First-principles data

Calculations on cubic CaSe(100) on top of half-Heusler TaRuSb(110) with r2SCAN+rVV10 yield a work of separation of 0.931 J/m², a shortest interatomic distance across the interface of 2.83 angstrom and an interfacial dipole of -1.29 eV. With r2SCAN+rVV10, we obtain for I41/amd YSi2(001) on Im-3m Ir3Ge7(100) a work of separation of 2.21 J/m² and a shortest interatomic distance across the interface of 2.48 angstrom. Calculations on D03 LaMg3(100) on top of monoclinic Y2MoO6(100) with r2SCAN+rVV10 (remark: this method failed a lab check: work of separation) yield a work of separation of 2.26 J/m². With r2SCAN+rVV10, we obtain for the Pd(111)–Mg-ended KMgF3(001) interface (remark: this method failed a lab check: a work of adhesion's change between two substrates) a work of separation of 0.620 J/m², a W_adh (upper limit 2 × metal surface energy) of 0.620 J/m² and a contact angle of 132 °. Calculations on C-type Gd2O3(110) on top of trigonal Si3N4(10-10) with r2SCAN+rVV10 yield a work of separation of 2.61 J/m², a shortest interatomic distance across the interface of 1.61 angstrom and an interfacial dipole of -2.59 eV. Calculations on tetragonal V3B2(201) on top of cubic CdS(110) with r2SCAN+rVV10 (remark: this method failed a lab check: work of separation) yield a work of separation of 2.07 J/m². Calculations on Fm-3m Ag(110) on F-43m HoAuSn(110), fit 2 with r2SCAN+rVV10 (remark: this method failed a lab check: work of separation) yield a work of separation of 1.94 J/m². With r2SCAN+rVV10, we obtain for trigonal La2O3(01-11) on top of chalcopyrite AgGaTe2(110) a work of separation of 0.749 J/m², a shortest interatomic distance across the interface of 1.85 angstrom and an interfacial dipole of -1.60 eV.